Relaxed structures from a DFT study of TiSi2 (P6222); C40 structure, in tension along [2-1-10]

They can include metastable forms, forms that only their symmetry keeps from distorting, and reference structures, such as a clean host or a free molecule. Many lattices were held, and may come from another functional.

The crystal (TiSi2), relaxed in r2SCAN with its tensile strain held at 1% and its other strains free:
{"group": "C222", "cell": {"a": 4.753, "b": 8.141, "c": 6.553}, "sites": [["Si", "4h", 0, 0.1614, 0.5], ["Si", "8l", 0.2419, 0.0809, 0.1667], ["Ti", "2c", 0, 0.5, 0.5], ["Ti", "4k", 0.25, 0.25, 0.8329]]}

The crystal (TiSi2), relaxed in r2SCAN with its tensile strain held at 2.5% and its other strains free:
{"group": "C222", "cell": {"a": 4.824, "b": 8.127, "c": 6.544}, "sites": [["Si", "4h", 0, 0.1612, 0.5], ["Si", "8l", 0.2411, 0.0812, 0.1668], ["Ti", "2c", 0, 0.5, 0.5], ["Ti", "4k", 0.25, 0.25, 0.8321]]}

The crystal (TiSi2), relaxed in r2SCAN with its tensile strain held at 5% and its other strains free:
{"group": "C222", "cell": {"a": 4.942, "b": 8.115, "c": 6.529}, "sites": [["Si", "4h", 0, 0.1611, 0.5], ["Si", "8l", 0.2396, 0.0816, 0.167], ["Ti", "2c", 0, 0.5, 0.5], ["Ti", "4k", 0.25, 0.25, 0.8311]]}

The crystal (TiSi2), relaxed in r2SCAN with its tensile strain held at 7.5% and its other strains free:
{"group": "C222", "cell": {"a": 5.059, "b": 8.104, "c": 6.511}, "sites": [["Si", "4h", 0, 0.1616, 0.5], ["Si", "8l", 0.2375, 0.0816, 0.1671], ["Ti", "2c", 0, 0.5, 0.5], ["Ti", "4k", 0.25, 0.25, 0.8298]]}

The crystal (TiSi2), relaxed in r2SCAN with its tensile strain held at 10% and its other strains free:
{"group": "C222", "cell": {"a": 5.177, "b": 8.091, "c": 6.494}, "sites": [["Si", "4h", 0, 0.1626, 0.5], ["Si", "8l", 0.2343, 0.0815, 0.1673], ["Ti", "2c", 0, 0.5, 0.5], ["Ti", "4k", 0.25, 0.25, 0.8284]]}

The crystal (TiSi2), relaxed in r2SCAN with its tensile strain held at 12.5% and its other strains free:
{"group": "C222", "cell": {"a": 5.295, "b": 8.079, "c": 6.477}, "sites": [["Si", "4g", 0, 0.1642, 0], ["Si", "8l", 0.2297, 0.0812, 0.6678], ["Ti", "2b", 0, 0.5, 0], ["Ti", "4k", 0.25, 0.25, 0.3268]]}

The crystal (TiSi2), relaxed in r2SCAN with its tensile strain held at 17.5% and its other strains free:
{"group": "C222", "cell": {"a": 5.53, "b": 8.068, "c": 6.406}, "sites": [["Si", "4h", 0, 0.1723, 0.5], ["Si", "8l", 0.2103, 0.0794, 0.1717], ["Ti", "2c", 0, 0.5, 0.5], ["Ti", "4k", 0.25, 0.25, 0.8245]]}

The crystal (TiSi2), relaxed in r2SCAN with its tensile strain held at 15% and its other strains free:
{"group": "C222", "cell": {"a": 5.412, "b": 8.074, "c": 6.44}, "sites": [["Si", "4h", 0, 0.1683, 0.5], ["Si", "8l", 0.2201, 0.0803, 0.1696], ["Ti", "2c", 0, 0.5, 0.5], ["Ti", "4k", 0.25, 0.25, 0.8256]]}

The crystal (TiSi2), relaxed in PBEsol with its tensile strain held at 1% and its other strains free:
{"group": "C222", "cell": {"a": 4.734, "b": 8.106, "c": 6.538}, "sites": [["Si", "4h", 0, 0.1626, 0.5], ["Si", "8l", 0.2439, 0.0815, 0.1667], ["Ti", "2c", 0, 0.5, 0.5], ["Ti", "4k", 0.25, 0.25, 0.8329]]}

The crystal (TiSi2), relaxed in PBEsol with its tensile strain held at 2.5% and its other strains free:
{"group": "C222", "cell": {"a": 4.804, "b": 8.092, "c": 6.528}, "sites": [["Si", "4h", 0, 0.3375, 0.5], ["Si", "8l", 0.2434, 0.4182, 0.8332], ["Ti", "2d", 0, 0, 0.5], ["Ti", "4k", 0.25, 0.25, 0.1679]]}

The crystal (TiSi2), relaxed in PBEsol with its tensile strain held at 5% and its other strains free:
{"group": "C222", "cell": {"a": 4.921, "b": 8.073, "c": 6.514}, "sites": [["Si", "4h", 0, 0.1625, 0.5], ["Si", "8l", 0.2425, 0.082, 0.167], ["Ti", "2c", 0, 0.5, 0.5], ["Ti", "4k", 0.25, 0.25, 0.8311]]}

The crystal (TiSi2), relaxed in PBEsol with its tensile strain held at 7.5% and its other strains free:
{"group": "C222", "cell": {"a": 5.038, "b": 8.061, "c": 6.494}, "sites": [["Si", "4g", 0, 0.163, 0], ["Si", "8l", 0.2415, 0.0821, 0.6672], ["Ti", "2b", 0, 0.5, 0], ["Ti", "4k", 0.25, 0.25, 0.3298]]}

The crystal (TiSi2), relaxed in PBEsol with its tensile strain held at 10% and its other strains free:
{"group": "C222", "cell": {"a": 5.156, "b": 8.049, "c": 6.478}, "sites": [["Si", "4g", 0, 0.3363, 0], ["Si", "8l", 0.2402, 0.4179, 0.3327], ["Ti", "2a", 0, 0, 0], ["Ti", "4k", 0.25, 0.25, 0.6716]]}

The crystal (TiSi2), relaxed in PBEsol with its tensile strain held at 12.5% and its other strains free:
{"group": "C222", "cell": {"a": 5.273, "b": 8.041, "c": 6.449}, "sites": [["Si", "4h", 0, 0.1649, 0.5], ["Si", "8l", 0.2384, 0.0822, 0.1675], ["Ti", "2c", 0, 0.5, 0.5], ["Ti", "4k", 0.25, 0.25, 0.8267]]}

The crystal (TiSi2), relaxed in PBEsol with its tensile strain held at 15% and its other strains free:
{"group": "C222", "cell": {"a": 5.39, "b": 8.031, "c": 6.422}, "sites": [["Si", "4g", 0, 0.1668, 0], ["Si", "8l", 0.2355, 0.0822, 0.6677], ["Ti", "2b", 0, 0.5, 0], ["Ti", "4k", 0.25, 0.25, 0.3246]]}

The crystal (TiSi2), relaxed in PBEsol with its tensile strain held at 20% and its other strains free:
{"group": "C222", "cell": {"a": 5.624, "b": 8.011, "c": 6.362}, "sites": [["Si", "4g", 0, 0.1747, 0], ["Si", "8l", 0.2134, 0.0801, 0.672], ["Ti", "2b", 0, 0.5, 0], ["Ti", "4k", 0.25, 0.25, 0.3224]]}

The crystal (TiSi2), relaxed in PBEsol with its tensile strain held at 17.5% and its other strains free:
{"group": "C222", "cell": {"a": 5.507, "b": 8.021, "c": 6.39}, "sites": [["Si", "4h", 0, 0.1711, 0.5], ["Si", "8l", 0.2242, 0.0811, 0.1698], ["Ti", "2c", 0, 0.5, 0.5], ["Ti", "4k", 0.25, 0.25, 0.8233]]}

The crystal (TiSi2), relaxed in PBEsol with its tensile strain held at 16.1% and its other strains free:
{"group": "C222", "cell": {"a": 5.441, "b": 8.025, "c": 6.409}, "sites": [["Si", "4h", 0, 0.1687, 0.5], ["Si", "8l", 0.231, 0.0817, 0.1685], ["Ti", "2c", 0, 0.5, 0.5], ["Ti", "4k", 0.25, 0.25, 0.8239]]}

The crystal (TiSi2), relaxed in RPBE with its tensile strain held at 1% and its other strains free:
{"group": "C222", "cell": {"a": 4.803, "b": 8.226, "c": 6.62}, "sites": [["Si", "4h", 0, 0.1618, 0.5], ["Si", "8l", 0.2425, 0.0811, 0.1667], ["Ti", "2c", 0, 0.5, 0.5], ["Ti", "4k", 0.25, 0.25, 0.8329]]}

The crystal (TiSi2), relaxed in RPBE with its tensile strain held at 2.5% and its other strains free:
{"group": "C222", "cell": {"a": 4.875, "b": 8.212, "c": 6.611}, "sites": [["Si", "4h", 0, 0.1616, 0.5], ["Si", "8l", 0.2419, 0.0814, 0.1668], ["Ti", "2c", 0, 0.5, 0.5], ["Ti", "4k", 0.25, 0.25, 0.8321]]}

The crystal (TiSi2), relaxed in RPBE with its tensile strain held at 5% and its other strains free:
{"group": "C222", "cell": {"a": 4.993, "b": 8.194, "c": 6.596}, "sites": [["Si", "4g", 0, 0.1616, 0], ["Si", "8l", 0.2407, 0.0817, 0.6669], ["Ti", "2b", 0, 0.5, 0], ["Ti", "4k", 0.25, 0.25, 0.331]]}

The crystal (TiSi2), relaxed in RPBE with its tensile strain held at 7.5% and its other strains free:
{"group": "C222", "cell": {"a": 5.112, "b": 8.182, "c": 6.578}, "sites": [["Si", "4h", 0, 0.162, 0.5], ["Si", "8l", 0.2392, 0.0818, 0.1671], ["Ti", "2c", 0, 0.5, 0.5], ["Ti", "4k", 0.25, 0.25, 0.8298]]}

The crystal (TiSi2), relaxed in RPBE with its tensile strain held at 10% and its other strains free:
{"group": "C222", "cell": {"a": 5.231, "b": 8.171, "c": 6.56}, "sites": [["Si", "4h", 0, 0.1628, 0.5], ["Si", "8l", 0.2372, 0.0818, 0.1673], ["Ti", "2c", 0, 0.5, 0.5], ["Ti", "4k", 0.25, 0.25, 0.8283]]}

The crystal (TiSi2), relaxed in RPBE with its tensile strain held at 12.5% and its other strains free:
{"group": "C222", "cell": {"a": 5.35, "b": 8.16, "c": 6.534}, "sites": [["Si", "4g", 0, 0.164, 0], ["Si", "8l", 0.2344, 0.0818, 0.6675], ["Ti", "2b", 0, 0.5, 0], ["Ti", "4k", 0.25, 0.25, 0.3266]]}

The crystal (TiSi2), relaxed in RPBE with its tensile strain held at 17.5% and its other strains free:
{"group": "C222", "cell": {"a": 5.588, "b": 8.136, "c": 6.473}, "sites": [["Si", "4h", 0, 0.172, 0.5], ["Si", "8l", 0.2138, 0.08, 0.1713], ["Ti", "2c", 0, 0.5, 0.5], ["Ti", "4k", 0.25, 0.25, 0.824]]}

The crystal (TiSi2), relaxed in RPBE with its tensile strain held at 15% and its other strains free:
{"group": "C222", "cell": {"a": 5.469, "b": 8.147, "c": 6.505}, "sites": [["Si", "4g", 0, 0.1682, 0], ["Si", "8l", 0.2248, 0.081, 0.6692], ["Ti", "2b", 0, 0.5, 0], ["Ti", "4k", 0.25, 0.25, 0.3251]]}
